DFT results

Q: What does r2SCAN give for ordered RbCl0.5I0.5 (P4/mmm)?
A: The formation energy per atom is -1.98 eV per atom.

Q: What does PET-OMAD-S (machine-learned potential) give for Al3B3N3Sb2P (P-62m) (remark: doubtful: it includes the strain energy of another functional's geometry)?
A: The formation energy per atom is 0.02 eV per atom.

Q: What does PBEsol give for CuIr (P4/mmm)?
A: The formation energy per atom is 0.30 eV per atom.

Q: What does PBEsol+D3 give for GeN8SiSn4 (Pm) (remark: doubtful: it includes the strain energy of another functional's geometry)?
A: The formation energy per atom is -0.06 eV per atom.

Q: What does MACE-MPA-0 (machine-learned potential) give for Mg2Sc2AlGaO8 (Pm)?
A: The formation energy per atom is -3.04 eV per atom.

Q: What does PBE give for HfN6Ta5 (C2/m)?
A: The formation energy per atom is -1.00 eV per atom.

Q: What does optB88-vdW give for CoIrNiRuSi8 (P2/m) (remark: doubtful: it includes the strain energy of another functional's geometry)?
A: The formation energy per atom is -0.27 eV per atom.

Task: estimate the PET-OMat-S (machine-learned potential) result for L11 PdPt.
Answer: formation energy per atom -0.05 eV per atom